First-principles data

LDA predicts that SrNiSi2 (R-3m) has a resistivity times mean free path, ρλ (in the basal plane) of 14.91 10⁻¹⁶ Ω m² and a resistivity times mean free path, ρλ (along c) of 24.69 10⁻¹⁶ Ω m².
GGA-PBEsol predicts that Ca2Sn2SiP (P4mm) has a resistivity times mean free path, ρλ (in the basal plane) of 19.39 10⁻¹⁶ Ω m², a resistivity times mean free path, ρλ (along c) of 41.35 10⁻¹⁶ Ω m², a Poisson's ratio (Hill average) of 0.265, a longitudinal speed of sound in a polycrystal of 4.305 km/s, a transverse speed of sound in a polycrystal of 2.433 km/s and an elastic Debye temperature of 273.4 K.
GGA-PBEsol gives Ru2Cu3 (I4/mmm) a resistivity times mean free path, ρλ (in the basal plane) of 4.226 10⁻¹⁶ Ω m², a resistivity times mean free path, ρλ (along c) of 20.50 10⁻¹⁶ Ω m² and a Poisson's ratio (Hill average) of 0.374.
r²SCAN predicts that Y2PtCu (P4/mmm) has a resistivity times mean free path, ρλ (in the basal plane) of 10.19 10⁻¹⁶ Ω m² and a resistivity times mean free path, ρλ (along c) of 8.942 10⁻¹⁶ Ω m².